orthorhombic Ti$_{8}$BiO$_{7}$ (No. 65), (001) plane strained biaxially by +2.4%, remaining dimensions unchanged; GGA-PBE; net magnetization 0.05 μ_B/atom
hexagonal titanium monoaluminide (No. 187); SCAN (remark: doubtful); net magnetization 0.36 μ_B/atom
rhombohedral GdGa$_{2}$AlO$_{6}$ (No. 146); r2SCAN+D3(BJ); net magnetization 0.70 μ_B/atom
tetragonal MnFeNi (No. 107), (001) plane strained biaxially by +1.5%, remaining dimensions unchanged; GGA-PBEsol (remark: doubtful: the cells may be in different spin or electronic states, so their differences needn't come from the stated change); net magnetization 0.17 μ_B/atom
La2MnAlO6 (P4/mmm), at 12 GPa; HSE (remark: doubtful); net magnetization 0.40 μ_B/atom
rhombohedral Li$_{2}$MnV$_{3}$O$_{8}$ (No. 160), P = 8 GPa; mBJ; net magnetization 0.57 μ_B/atom
WAl2NbCo8 (P3m1); r²SCAN; net magnetization 0.90 μ_B/atom
tetragonal Fe$_{7}$Co$_{4}$Ni$_{3}$ (No. 123), P = 4 GPa; GGA-PBEsol; net magnetization 1.97 μ_B/atom
Re2S3Se (P3m1), on the lattice of W2S3Se; DFT-LDA; net magnetization 0.00 μ_B/atom
MnNi3Ge2 (Pnma); GGA-PBE; net magnetization 0.00 μ_B/atom
CoMnBr4, sheet; optB86b-vdW; net magnetization 1.30 μ_B/atom
monoclinic MoMnB8 (P2/m, monoclinic); DFT-LDA; net magnetization 0.05 μ_B/atom